r2SCAN+rVV10 run on isolated Zn atom on 2×1-reconstructed Si(100) with each dimer atom capped by one Cl finished: distance to the closest Si atom at the energetically most favorable site = 2.78 Å, adatom height at the lowest-energy site, relative to the outermost atom of the clean surface = -1.06 Å, Bader charge at the preferred adsorption site = 0.31 e, adatom spin moment magnitude (Hirshfeld) at the preferred adsorption site = 0.00 μB
r2SCAN run on SiC (space group F-43m), N on Si's site at the Si core of the Lomer edge dislocation, Burgers vector 1/2⟨110⟩, line along ⟨110⟩, glide plane (001), core structure: 5/7 ring, one defect per 12.3 Å of line (remark: this method missed its lab check in Si; the crystal between the cell's cores is strongly sheared) finished: segregation energy to the dislocation with EF at VBM + 0.34 eV, sign chosen so that positive means attraction = 3.05 eV, segregation energy to the dislocation with EF at VBM + 1.66 eV, sign chosen so that positive means attraction = 2.82 eV
r2SCAN with half a core hole run on amorphous phase of InGaZnO4 (270 K/ps quench), O atom (neighbours Zn at 1.92 Å (which has 4 O), Zn at 2.08 Å (4 O), In at 2.16 Å (5 O), In at 2.28 Å (5 O); 3.24 Å from the defect) at an O vacancy (charge +2; the missing O was bonded to 1 In, 1 Ga and 1 Zn; nearest metals In at 2.6 Å, Zn at 2.7 Å, Zn at 2.8 Å, Ga at 2.9 Å and In at 3.1 Å), broadening = 1 eV, energy calibrated to expt. ZnO peak (remark: not checked against measurements; a learned potential made the glass; includes a lasting rearrangement of the glass) finished: maximum cross-section σ_max of the 1st of 4 O K-edge absorption peaks = 1.04 Mb, peak absorption cross section at the oxygen K edge (2nd peak out of 4) = 1.02 Mb, O K-edge XAS peak height (absolute cross section, 3rd of 4 peaks) = 0.57 Mb, σ_peak (O K-edge, peak 4 of 4) = 0.46 Mb
rev-vdW-DF2 on r2SCAN+rVV10 geometries run on one Se atom on free-standing graphene with a divacancy (remark: r2SCAN+rVV10 missed the one such barrier measured; bonds of the sheet break open; only between two bound sites, not for getting free; partly strain, at r2SCAN+rVV10's lattice constant) finished: energy barrier from its landing spot through the sheet to the opposite side = 0.20 eV
HSE06 run on cubic yttria, scandium-on-yttrium substitution, ground-state structure at each charge state q (remark: not checked against measurements) finished: P_min (q = 0), lowest principal value of the elastic dipole tensor Pij (P > 0 for expansion) = -7.9 eV, intermediate principal elastic dipole component, charge 0 (sign convention: positive = expansive) = -7.9 eV, largest eigenvalue of the defect force-dipole tensor at charge 0 (positive when the defect expands the lattice) = -5.8 eV
RPBE on rescaled rev-vdW-DF2 geometries run on bulkward diffusion of O at ε-TaN(10-11) (N termination), O coverage 4.8 nm⁻² (4 per cell), least strongly bound atom, lowest-energy adsorption site → lowest-energy subsurface site (depth ≤ 2.15 Å), others stay on the surface (remark: not checked against measurements; the saddle leads to a state with a displaced host atom; the saddle leads to a state with another adatom moved) finished: overall classical barrier height (ZPE excluded) = 2.87 eV
r2SCAN run on gallium zinc oxide (amorphous, 5 Ga per 1 Zn), Ga atom (bonded to 4 O; 3.60 Å from the defect) at interstitial H (charge -1; as a hydroxyl; nearest metals Ga at 2.3 Å, Ga at 2.3 Å, Zn at 3.0 Å, Ga at 3.0 Å and Ga at 3.1 Å) (remark: such values missed their lab check; a learned potential made the glass; the structure isn't a minimum in HSE06; metals trap two of the electrons) finished: ⁷¹Ga quadrupolar coupling constant C_Q = -16.8 MHz, electric field gradient asymmetry parameter = 0.34
LAK on r2SCAN geometries run on amorphous In-Ga-Zn-O (In:Ga:Zn = 2:3:1), Ga atom (bonded to 4 O at 1.84 to 1.87 Å) (the lower in coupling of 2 such), non-defective cell, melt-quench realization 5 (remark: such values missed their lab check; a learned potential made the glass) finished: ⁷¹Ga quadrupolar coupling constant C_Q = -12.3 MHz
harmonic transition-state theory on rev-vdW-DF2 run on CH3C(CH)O(ads) → CH2C(CH)O(ads) + H(ads) on RuAl(110) with mixed Al/Ru termination (remark: this method missed its lab check on barriers) finished: 200 °C forward rate constant, log10(k/s⁻¹) = 6.9, 300 °C forward rate constant, log10(k/s⁻¹) = 7.9, 400 °C forward rate constant, log10(k/s⁻¹) = 8.6, log10 of the reverse rate coefficient in s⁻¹ per surface site at 300 °C, for unit coverages of the reacting species = 6.9
r2SCAN with semicore states run on amorphous In-Ga-Zn oxide (In:Ga:Zn = 5:1:6), O atom (bonded to 2 In and 2 Zn at 1.99 to 2.47 Å), defect-free, quenched sample 6 (remark: such values missed their lab check; a learned potential made the glass) finished: ¹⁷O quadrupolar coupling constant C_Q = 3.16 MHz
ωB97X-D3(BJ) run on SiBr2(OCH3)2 + CH3OH → SiBr(OCH3)3 + HBr (gas-phase protonolysis) finished: reacting Si-Br bond length in reactant 1 = 2.20 Å, Mayer bond order in reactant 1 of the Si–Br bond involved in the reaction = 1.16, Hirshfeld partial charge on the Si atom of the first reactant = 0.43 e, internuclear distance of the reacting H–O bond in the second reactant = 0.96 Å, H-O Mayer BO (reacting bond, reactant 2) = 0.98
LAK on r2SCAN geometries run on gallium zinc oxide (amorphous, 1 Ga per 1 Zn), O atom (neighbours Ga at 1.87 Å (which has 5 O), Ga at 1.91 Å (3 O), Zn at 1.98 Å (4 O); 2.33 Å from the defect) at an O vacancy holding one H (charge 0; as H on metal; the missing O was bonded to 2 Ga and 2 Zn; nearest metals Ga at 1.7 Å, Ga at 1.9 Å, Zn at 2.2 Å, Zn at 2.4 Å and Zn at 3.5 Å) (remark: a learned potential made the glass; this form is never the stable one in HSE06) finished: spin-up minus spin-down s-electron count in the atomic PAW sphere = 0.005 electrons, p spin population ρp inside the atom's PAW sphere = 0.053 electrons